DFT results

| Compound | Symmetry | Case | Functional | Remark | Result |
|---|---|---|---|---|---|
| BaHfSe2 | R3m | - | DFT (PBE) | doubtful: it includes the strain energy of another functional's geometry | enthalpy of formation -0.96 eV/atom |
| Pt3Ge2 | Cmcm | -2.4% strain applied along the [010] axis | DFT (PBE) | - | electronic density of states near the Fermi level (within about 0.2 eV) 0.396 states/eV per atom |
| InGa3Te4 | P3m1 | - | PBE+D3(BJ) | - | B0 26 GPa |
| Sn2Ge2Se3Te | Pm | -0.8% strain applied along the [010] axis | GLLB-SC | - | CBM effective mass 0.32 m0 |